DFT results

| Compound | Space group | System | Functional | Remark | Result | measured |
|---|---|---|---|---|---|---|
| W | Pm-3n | one hydrogen atom captured by a single vacancy, minimum-energy V_W site, H neighbors: 4 W | r2SCAN+rVV10 on rescaled r2SCAN geometries | - | binding energy E_b between the vacancy and the H interstitial (zero-point vibrations omitted, positive if binding is favourable) 0.94 eV; energy released when the vacancy captures an interstitial H atom (positive if exothermic, with r²SCAN zero-point correction) 1.03 eV | - |
| a-HfO2 with OH coverage of 6.7 nm⁻² | - | Cl atom (bonded to Hf of the surface) of reacted Si(nPr)Cl3 (split into C3H7Cl2Si (on O) and Cl (on Hf)), surface coverage 0.84 nm⁻² | r2SCAN on r2SCAN+rVV10 geometries | one small patch, and a learned potential made the glass; other products may be lower | ground-state QTAIM charge of Cl -0.72 e; Cl Bader charge (core-hole state, incl. hole charge) 0.04 e; adsorbate Bader electron gain in the core-hole state (overstates charge transfer) 0.19 | - |
| Cu(111) (clean surface) | - | reaction [C4H9S]* + Zr(NMe2)4 → NMe2* + [C4H9S]Zr(NMe2)3* (Zr(NMe2)4 = tetrakis(dimethylamido)zirconium) at a full inhibitor layer of butanethiol (bound by BuSH → C4H9S* + ½ H2; 6.1 per nm²), in-plane cell area 1.48 nm² | r2SCAN+rVV10 | not checked against measurements; a product has no bond to the surface, and might desorb; a surface atom is drawn up, over an unknown barrier | final-state energy with products adsorbed, relative to reactants at infinite separation 2.54 eV; overall energy change of reaction from isolated reactants to isolated products 4.63 eV | - |
| In-Ga-O in the amorphous phase (In:Ga at. ratio 1:1) | - | O atom (neighbours Ga at 1.88 Å (which has 4 O), Ga at 1.93 Å (5 O), Ga at 1.98 Å (5 O)), defect-free, melt-quenched sample 2, broadened by 1 eV, energy scale aligned to the experimental peak of ZnO | r2SCAN with a full core hole | such values missed their lab check; a learned potential made the glass | O K-edge onset energy (σ = 0.25 Mb) 532.66 eV; normalized first moment of the O K-edge XAS spectrum over 528–548 eV 538.69 eV; E_peak (O K-edge XAS, peak 1 of 2) 535.0 eV; O K-edge photoabsorption peak location (no. 2 of 2) 537.8 eV | - |
| cubic AlP | - | Na_i defect | DFT (r2SCAN) | - | d_NN(Na–Al) at q = +1 2.55 Å | - |
| decomposition PO* → O* + P* on the Si-terminated RhSi(011) slab (MnP prototype, axes b < a < c) | - | - | r2SCAN+rVV10//rev-vdW-DF2 | not checked against measurements | reaction energy relative to isolated adsorbed species, without coadsorbate interactions 0.66 eV | - |
| short-circuited metal-ferroelectric-metal capacitor with (001)-oriented Pca21 ZrO2 and CoAl(110) electrodes | - | MFM stack with abrupt interfaces, single-domain FE of 8 cation layers, CsCl-type CoAl strained to the FE lattice, P counted from nonpolar cubic fluorite | RPBE on r2SCAN+rVV10 geometries | not checked against measurements; the electrode is strained by up to 6.5%; sensitive to spin | electric field across the film thickness (negative when opposing the polarisation) 4.1 MV/cm | - |
| amorphous In-Ga-Zn oxide (In:Ga:Zn = 4:2:3) | - | O atom (bonded to 1 In, 1 Ga and 2 Zn; 3.55 Å from the defect) at an O vacancy holding one H (charge -1; as H on metal; the missing O was bonded to 2 In and 1 Ga; nearest metals Ga at 1.7 Å, In at 2.1 Å, Zn at 2.7 Å, In at 3.4 Å and Zn at 3.5 Å) | DFT (r2SCAN) | such values missed their lab check; a learned potential made the glass; it may ionize in a larger cell; metals trap two of the electrons, and in HSE06 such forms are almost never as stable as charge +1; includes a lasting rearrangement of the glass | ¹⁷O QCC (C_Q) -3.25 MHz; EFG tensor asymmetry 0.51 | - |
| substitutional N on the O site in amorphous In-Ga-O (In:Ga = 1:2) | - | at an O site with original bond lengths of 1.90, 1.90 and 1.97 Å (Ga–O) and 2.54 Å (In–O) | DFT (r2SCAN) | a learned potential made the glass; not checked against measurements, and a related check on crystals missed; one site in one model | energy of the oxygen vacancy filling reaction with half a molecule of N2 (defect charge 0 unfilled and -1 filled, Fermi level at the conduction band minimum, negative if favoured) -1.57 eV; energy of the oxygen vacancy filling reaction with half a molecule of N2 (defect charge +2 unfilled and -1 filled, Fermi level at the conduction band minimum, negative if favoured) -1.14 eV | - |
| AlCu3 | Pmmn | Cu content 0.2 at.% above stoichiometry, b axis longer than a | PBEsol + transition-state theory with r2SCAN vibrations | the same calculation in r2SCAN missed its lab check on diffusion in compounds; leaves out a mechanism that could be faster; a lower path may exist | E_a(D_f.u., ∥ b, 300 °C) for net transport of whole formula units, non-tracer 2.58 eV; lg(D_∥b/(cm²/s)) for net, non-tracer transport of complete formula units, T = 100 °C -32.1; lg(D_∥b/(cm²/s)) for net, non-tracer transport of complete formula units, T = 300 °C -21.0; lg(D_∥b/(cm²/s)) for net, non-tracer transport of complete formula units, T = 400 °C -17.7 | - |
| a 3-atom Mn cluster on bare GaN(10-10) | - | lowest form found, unreacted with the surface | r2SCAN+rVV10 | this method missed its lab check | cluster binding energy per atom vs. separated adatoms on the surface (positive = bound) 0.09 eV; binding energy of one atom to the rest of the adsorbed cluster, relative to an isolated adatom (positive if bound) 0.12 eV; E_b = (E_slab + n E_atom − E_cluster/slab)/n 2.60 eV | - |
| silicon (100)-(2×1) surface, dimer dangling bonds each saturated by one H | - | reaction Si-H* + HfCp(NMe2)3 → Si-NMe2* + HfH(C5H5)(NMe2)2 (ligand's swap with surface hydrogen), in-plane supercell area 1.18 nm² | rev-vdW-DF2//r2SCAN+rVV10 | not checked against measurements; a lower path may exist | activation barrier from the adsorbed state 1.25 eV; energy of the transition state above the separated reactants 0.62 eV; reverse barrier from the adsorbed products 0.85 eV; overall reaction barrier, maximum energy rise from any state to a subsequent state, including product desorption 1.25 eV | - |
| elementary step SiClCH3* + * → CH3* + SiCl* on tetragonal MoSi2(112) with Si termination | - | - | harmonic transition-state theory on RPBE//rev-vdW-DF2 | - | base-10 logarithm of the forward reaction rate constant in s⁻¹ at 200 °C -1.2; base-10 logarithm of the forward reaction rate constant in s⁻¹ at 300 °C 1.2; base-10 logarithm of the forward reaction rate constant in s⁻¹ at 400 °C 2.9 | - |
| complex of one oxygen vacancy and 2 hydrogen atoms near the a-HfO2/a-InGaZn4O7 interface | - | 0.9 Å deep in a-InGaZn4O7, measured from interface 2 | DFT (r2SCAN) | one site in one model; a nearby site is lower; a lower state of another sort isn't counted; a lower structure may be missing; includes a wider rearrangement of the stack; not checked against measurements | binding energy of 2 H relative to free atoms (positive = bound), in charge state +2 before and after 7.99 eV | - |
| the gas-phase dissociative ionization e⁻ + SiH2(PH3) → SiH(PH3) + H⁺ + 2 e⁻ | - | - | r2SCAN-D4//ωB97X-D3(BJ) | not checked against measurements | thermochemical threshold E_th(0 K) 16.65 eV | - |
| Y3NiAl3Ge2 | P-62m | r2SCAN structure | hybrid DFT (HSE06) | - | ballistic-limit conductance per cross-sectional area, current crossing the (0001) plane 0.245 ×10¹⁵ S/m²; ballistic-limit conductance per cross-sectional area, current crossing the (10-10) plane 0.356 ×10¹⁵ S/m²; ballistic-limit conductance per cross-sectional area, current crossing the (11-20) plane 0.358 ×10¹⁵ S/m²; ballistic-limit conductance per cross-sectional area, current crossing the (10-11) plane 0.310 ×10¹⁵ S/m² | - |
| *Ti(NH2)F → *Ti(NH2) + *F on the N/Ti-terminated TiN(100) facet | - | - | r2SCAN+rVV10//rev-vdW-DF2 | the same calculation in rev-vdW-DF2 missed its lab check | E_a from the adsorbed reactant 2.05 eV | - |
| hexagonal Si2V | - | - | r2SCAN+rVV10//rev-vdW-DF2 | - | formation energy per atom -0.49 eV per atom | formation enthalpy = -30 kcal/mol (298 K) |
| an isolated pair of neutral Se and Lu atoms | - | lowest electronic state found, relative to the separate atoms | scalar-relativistic MP2 | not checked against measurements | interatomic potential energy U(r) at r = 1.1 Å 121.0 eV; interatomic potential energy U(r) at r = 1.2 Å 77.77 eV; interatomic potential energy U(r) at r = 1.4 Å 32.23 eV; interatomic potential energy U(r) at r = 1.5 Å 20.20 eV; interatomic potential energy U(r) at r = 1.6 Å 11.70 eV; interatomic potential energy U(r) at r = 1.8 Å 1.892 eV | - |
| CCHCC on Al/Co-terminated CoAl(110) | - | - | r2SCAN+rVV10//rev-vdW-DF2 | the same calculation in rev-vdW-DF2 missed its lab check; the slab's lower magnetic state isn't used | formation energy w.r.t. CH4(g) + H2(g) 5.92 eV | - |
| a free-standing (101) film of 6 cation layers cut from tetragonal (P42/nmc) Hf0.5Zr0.5O2 | - | indexed on a 3.6 × 3.6 × 5.2 Å cell, Hf and Zr in alternate planes, bare, doped with 1 Ge for Hf per 45 Å² cell, dopants in the second cation layer | r2SCAN+rVV10 | this method missed its lab check | segregation energy from the film's middle (negative if favorable) 0.032 eV per Ge | - |
| gas-phase dissociative electron attachment e⁻ + SbEt → Sb + C2H5⁻ | - | - | r2SCAN-D4//ωB97X-D3(BJ) | not checked against measurements | thermochemical threshold E_th(0 K) 2.24 eV | - |
| amorphous indium gallium zinc oxide with an atomic ratio of In:Ga:Zn = 10:1:1 | - | O atom (bonded to 3 In and 1 Ga; 3.76 Å from the defect) at an O vacancy (charge +2; the missing O was bonded to 3 In and 1 Zn; nearest metals Zn at 2.1 Å, In at 2.2 Å, In at 2.3 Å, In at 2.3 Å and Ga at 3.4 Å) | HSE06 on r2SCAN geometries | such values missed their lab check; a learned potential made the glass | ¹⁷O QCC (C_Q) -1.43 MHz | - |
| the fcc Ir(111) / 4 atomic planes of rock-salt TiC(001) / fcc Ir(111) junction | - | listed from the bottom up, matched at 16:11:16 surface cells, strained by up to 1.3%, each crystal's close-packed rows turned from the last one's by 4° then 4°, the two leads twinned | RPBE | the same calculation in r2SCAN missed its lab check; an idealized interface; a lower structure may exist | work of adhesion W_ad of the interface between TiC and the top Ir layer 2.38 J/m2 | - |
| Mo(110) (clean surface) | - | reaction [O]* + Mo(CO)6 → [O]Mo(CO)5* + CO at a full inhibitor layer of CF3COOH (bound by CF3COOH → C2OF3* + O* + ½ H2; 3.9 per nm²), less one molecule per cell,, 1.54 nm² periodic slab, gas held at 10 Pa | transition-state theory on r2SCAN+rVV10 | not checked against measurements; with estimated vibrations | k_B T² d ln k_des/dT for the gaseous product at 250 °C 0.75 eV; log₁₀ of the Arrhenius prefactor for desorption of the gaseous reaction product, in s⁻¹, at 250 °C 19.0; lg(k_des/s⁻¹) for gaseous product desorption, T = 250 °C 11.8 | - |
| amorphous indium gallium zinc oxide with an atomic ratio of In:Ga:Zn = 4:1:1 | - | O atom (bonded to 2 Ga and 1 Zn; to 1 In, 2 Ga and 1 Zn without the defect; 3.73 Å from the defect) at an O vacancy (charge 0; the missing O was bonded to 2 In and 1 Ga; nearest metals In at 1.6 Å, In at 1.8 Å, Ga at 2.8 Å, In at 3.2 Å and In at 3.9 Å) | DFT (r2SCAN) | not checked against measurements; a learned potential made the glass; includes a lasting rearrangement of the glass; with the core hole its sign may differ | initial-state O 1s core-level binding energy shift relative to the O average in the defect-free film 0.00 eV; defect-induced initial-state shift in the O 1s binding energy of the same atom 0.12 eV | - |
| isolated neutral Kr–Te diatomic system | - | lowest state found, head-on (180° c.m. scattering), c.m. energies | scalar-relativistic MP2 | not checked against measurements | distance of closest approach r_0 at E = 1 eV 2.680 Å; distance of closest approach r_0 at E = 3 eV 2.170 Å; distance of closest approach r_0 at E = 10 eV 1.837 Å; distance of closest approach r_0 at E = 30 eV 1.547 Å; distance of closest approach r_0 at E = 100 eV 1.223 Å; distance of closest approach r_0 at E = 300 eV 0.943 Å | - |
| ring-opening step cyclo[CCCHCHCH]* → CHCHCHCC* on the Al-terminated RuAl(100) surface | - | - | RPBE//rev-vdW-DF2 | not checked against measurements | reaction energy relative to isolated adsorbed species, without coadsorbate interactions 1.35 eV | - |
| bare amorphous InGaZnO4 | - | surface In atom (bonded to 3 O, and to O of the adsorbate; 1.5 Å below the adsorbate-free surface's top heavy atom) beside reacted H2O (split into OH (on Ga and In) and H (on O)), coverage 0.86 per nm² | r2SCAN ΔSCF on r2SCAN+rVV10 geometries | its lab check passed, but had no case like this; one small patch, and a learned potential made the glass; other products may be lower | In 3d5/2 binding energy shift relative to the substrate peak 0.79 eV; initial-state term of ΔE_B(In 3d5/2) relative to the substrate line 0.67 eV; core-hole screening contribution to the In 3d5/2 BE shift relative to the substrate signal 0.12 eV | - |
| surface-bound CH on the mixed Co/Si-terminated (100) plane of CoSi | - | slab cell with a surface area of 1.17 nm² | optB88-vdW//rev-vdW-DF2 | not checked against measurements; lies above a mixture of thinner and denser layers in rev-vdW-DF2 | average formation energy per adsorbate at a coverage of 8.5 nm⁻², relative to gas-phase CH4 and H2 1.82 eV | - |
| Ge-substituted Pca2₁ ZrO2, 6.25% of cation sites | - | (111) film with ε_xx = ε_yy = +2% in the film plane, one Zr30Ge2O64 SQS supercell, homogeneous reversal, former spacer layers carrying the polarization afterwards and former polar layers acting as spacers | r2SCAN+rVV10 | the polar phase is strongly distorted | mean anion displacement between the two polarization states, relative to the cations 0.394 Å; effective anion charge averaged over the switching path -1.92 e | - |
| In-Ga-O in the amorphous phase (In:Ga at. ratio 1:5) | - | O atom (bonded to 3 Ga at 1.86 to 1.93 Å) (the higher in coupling of 2 such), defect-free quenched configuration #1 | LAK on r2SCAN geometries | such values missed their lab check; a learned potential made the glass | ¹⁷O QCC (C_Q) 5.70 MHz | - |